DFT results

InAlGa2P4 [Amm2]
functional: r2SCAN
remark: without LO-TO splitting
top zone-centre optical mode: 416 1/cm

monoclinic Li2Ga2Se3Te [C2], +2% biaxial strain in the (010) plane
functional: r2SCAN
E_strain: 3.403 meV per atom
mean biaxial stress (tension positive): 1.066 GPa

CaScZn4 [F-43m]
functional: N12
cell volume per atom: 17.9 Å3/atom

Mg4NiGa [I422]
functional: r2SCAN
density ρ: 3.442 g/cm³
average nearest-neighbor distance: 2.680 angstrom
cell parameter a: 6.594 angstrom
c-axis length: 5.007 angstrom
mean Ni-site bond distance (CN = 10): 2.716 angstrom

orthorhombic WIr5 intermetallic [Cmmm]
functional: r2SCAN
cell volume per atom: 14.4 Å3/atom

tetragonal AuInPd2 intermetallic [P4/mmm]
functional: vdW-DF2
lowest optical phonon frequency at Γ (imaginary shown as negative): 75.04 1/cm

monoclinic calcium magnesium cadmium antimonide Ca2Mg3CdSb4 [Cm]
functional: PBEsol
average distance from Mg to its 4 nearest neighbors: 2.862 angstrom
average distance from Cd to its 4 nearest neighbors: 2.882 angstrom

rhombohedral indium aluminum nitride InAlN2 [R-3m], -0.8% biaxial strain in the (11-20) plane
functional: PET-MAD-S 1.6+D3(BJ) (machine-learned potential)
cell volume per atom: 10.1 Å3/atom

monoclinic CsRbOsO2F4 [Cm], +1.5% biaxial strain in the (001) plane
functional: PBEsol
remark: doubtful
static dielectric constant ε_0: 10.7

rhombohedral niobium disulfide [R-3m], at 1 GPa
functional: BEEF-vdW
lowest optical phonon frequency at Γ (imaginary shown as negative): 209.7 1/cm

tetragonal scheelite bismuth vanadate [I4_1/a], -1.5% biaxial strain in the (110) plane
functional: r2SCAN+rVV10
E_strain: 3.984 meV per atom
mean biaxial stress (tension positive): -3.391 GPa

tetragonal WPt3In2 intermetallic [P4/mmm], on the lattice of WNi3In2
functional: HSE06
lowest optical phonon frequency at Γ (imaginary shown as negative): 85.87 1/cm